gas-phase ion-pair formation e⁻ + SnH2(tBu) → SnH(tBu)⁺ + H⁻ + e⁻ by r²SCAN-D4//ωB97X-D3(BJ) (remark: not checked against measurements) → thermodynamic threshold (T = 0 K) 8.68 eV
CH2OH adsorbed on Ni/Si-terminated NiSi(111) by rev-vdW-DF2 → net Bader charge of the adsorbate -0.69 e, adsorption-induced work function change at a coverage of one adsorbate per 1.16 nm² -0.43 eV, wavenumber of the stiffest harmonic adsorbate mode 3341 cm^-1
Ir(111), with a quarter layer of O in fcc hollows (2×2), C atom (bonded to 3 H and C) of intact adsorbed EtOH, coverage 0.98 per nm² by PBEsol ΔSCF on r²SCAN+rVV10 geometries (remark: not checked against measurements) → core-level C 1s binding-energy shift (relative to C bonded to 3 H and C in gaseous EtOH, after adding the adsorbate-free surface's work function) -0.67 eV
interstitial Ru in amorphous TiB2, relaxed from the largest voids, mean over sites by DFT (r2SCAN) (remark: a learned potential made the glass) → net Bader charge on Ru at the saddle point of the lowest-barrier jump -0.34 e, volume of the Bader basin of Ru at the easiest hop's saddle 16.3 Å^3, magnetic moment of Ru at the saddle point of the lowest-barrier hop 0.0 μB, minimum Ru–neighbour separation at the saddle point of the most facile hop 2.05 angstrom
one C atom filling a single Si vacancy 4.4 Å beneath the Co/Si-terminated (100) facet of CoSi by RPBE on rescaled rev-vdW-DF2 geometries (remark: the same calculation in rev-vdW-DF2 missed its lab check on pure metals; the clean slab may be magnetic) → ΔEf(C_Si) vs. CH4(g) − 2 H2(g) and solid Si 5.16 eV
scandium-doped wurtzite GaN (25% of cation sites), (0001) film at 0% biaxial strain, one quasi-random Ga36Sc12N48 cell, lowest unconstrained path found for polarization reversal in 48 formula units by DFT (LDA) (remark: not checked against measurements) → barrier height for polarization switching 96.2 meV per formula unit
wurtzite GaN [P63mc], interstitial P atom (P_i) by r²SCAN with HSE06 band edges (remark: a lower state may be missing; the guest may have taken a host atom's site; an unsure finite-size correction; the host's gap may be too narrow) → E(3+/5+) - E_VBM 1.13 eV, E_CBM - E(3+/5+) 2.08 eV
hydroxylated monoclinic ZrO2(-111), with 4.5 bridging OH per nm², after adsorbing 1.5 HF per nm², 1.33 nm² cell by r²SCAN+rVV10 (remark: a rebuilt layer, which a real surface needn't reach) → average Bader charge, before surface modification, on surface Zr atoms that receive 1 added F 2.67 e, mean net atomic charge (Bader) after modification, surface Zr with 1 added F neighbors 2.70 e, ⟨d(Zr–O)⟩ of the intact back bonds before modification for surface Zr bonded to 1 of the added F atoms 2.177 angstrom, mean Zr–O back-bond length after modification, intact back bonds of surface Zr bonded to 1 added F 2.177 angstrom